YCo2Zn10 (#69) by r2SCAN meta-GGA → electrons per atom (filled shells, Y 4d) 2.9, band centre from the Fermi level (filled shells, Y 4d) -2.31 eV, electrons per atom (filled shells, Co 3d) 8.0, band centre from the Fermi level (filled shells, Co 3d) -2.18 eV, electrons per atom (filled shells, Zn 3d) 10, band centre from the Fermi level (filled shells, Zn 3d) -7.61 eV
BaAg2SiTe4 (#23) by r²SCAN+rVV10 → electrons per atom (filled shells, Ag 4d) 9.9, band centre from the Fermi level (filled shells, Ag 4d) -4.74 eV, electrons per atom (filled shells, Ba 5p) 6.0, band centre from the Fermi level (filled shells, Ba 5p) -14.34 eV, electrons per atom (filled shells, Si 3p) 2.5, electrons per atom (filled shells, Te 5s) 1.8
C14H11NO3S (#2) by r²SCAN+rVV10 → electrons per atom (filled shells, C 2p) 2.7, band centre from the valence band top (filled shells, C 2p) -5.01 eV, electrons per atom (filled shells, H 1s) 0.6, band centre from the valence band top (filled shells, H 1s) -6.18 eV, electrons per atom (filled shells, O 2p) 4.7, band centre from the valence band top (filled shells, O 2p) -3.89 eV
Tb5Mg24 (I-43m) by r2SCAN meta-GGA → electrons per atom (filled shells, Tb 5d) 2.8, band centre from the Fermi level (filled shells, Tb 5d) -1.25 eV
LaYRh2Ge4 (Immm) by r2SCAN meta-GGA → electrons per atom (filled shells, Rh 4d) 8.3, band centre from the Fermi level (filled shells, Rh 4d) -2.77 eV, electrons per atom (filled shells, Ge 4s) 1.4, band centre from the Fermi level (filled shells, Ge 4s) -8.67 eV, electrons per atom (filled shells, Ge 4p) 2.7, band centre from the Fermi level (filled shells, Ge 4p) -2.95 eV
Ca3Sn (#176) by r2SCAN meta-GGA → electrons per atom (filled shells, Sn 5s) 1.7, band centre from the Fermi level (filled shells, Sn 5s) -7.51 eV, electrons per atom (filled shells, Sn 5p) 4.5, band centre from the Fermi level (filled shells, Sn 5p) -2.10 eV
Nb5V5Ge6 (#38) by r2SCAN meta-GGA → electrons per atom (filled shells, Ge 4p) 3.0, band centre from the Fermi level (filled shells, Ge 4p) -3.75 eV
Zr3Pt2AuAl3 (#189) by r2SCAN meta-GGA → electrons per atom (filled shells, Al 3p) 2.5, band centre from the Fermi level (filled shells, Al 3p) -3.38 eV
Ba2MnZrTe5 (#36) by r²SCAN+rVV10 → electrons per atom (filled shells, Ba 5p) 6.0, band centre from the valence band top (filled shells, Ba 5p) -13.11 eV, electrons per atom (filled shells, Mn 3d) 5.4, band centre from the valence band top (filled shells, Mn 3d) -2.94 eV, electrons per atom (filled shells, Zr 4d) 2.7, electrons per atom (filled shells, Te 5s) 1.8
Ni8Ge2B3 (#59) by r2SCAN meta-GGA → electrons per atom (filled shells, B 2p) 2.8, band centre from the Fermi level (filled shells, B 2p) -5.49 eV
K2Sr2PuO6 (#12) by r²SCAN+U → electrons per atom (filled shells, K 3p) 6.0, band centre from the valence band top (filled shells, K 3p) -13.24 eV, electrons per atom (filled shells, Pu 6d) 1.6, band centre from the valence band top (filled shells, Pu 6d) -3.31 eV, electrons per atom (filled shells, Pu 5f) 4.7, band centre from the valence band top (filled shells, Pu 5f) -2.05 eV
NiBiAs (#14) by r2SCAN meta-GGA → electrons per atom (filled shells, As 4s) 1.8, band centre from the Fermi level (filled shells, As 4s) -11.26 eV, electrons per atom (filled shells, As 4p) 3.6, band centre from the Fermi level (filled shells, As 4p) -3.67 eV
In2Rh3O8 (C2/m) by r2SCAN meta-GGA → electrons per atom (filled shells, O 2p) 4.9, band centre from the Fermi level (filled shells, O 2p) -4.43 eV
HfTiAuN (#63) by r2SCAN meta-GGA → electrons per atom (filled shells, N 2p) 4.1, band centre from the Fermi level (filled shells, N 2p) -5.50 eV
C16H12O3 (#4) by r²SCAN+rVV10 → electrons per atom (filled shells, C 2p) 2.7, band centre from the valence band top (filled shells, C 2p) -4.86 eV, electrons per atom (filled shells, H 1s) 0.7, band centre from the valence band top (filled shells, H 1s) -5.30 eV, electrons per atom (filled shells, O 2p) 4.4, band centre from the valence band top (filled shells, O 2p) -3.49 eV
CaNiGeSi2 (#107) by r2SCAN meta-GGA → electrons per atom (filled shells, Ni 3d) 8.9, band centre from the Fermi level (filled shells, Ni 3d) -2.83 eV, electrons per atom (filled shells, Ge 4s) 1.5, band centre from the Fermi level (filled shells, Ge 4s) -8.90 eV, electrons per atom (filled shells, Ge 4p) 3.2, band centre from the Fermi level (filled shells, Ge 4p) -3.70 eV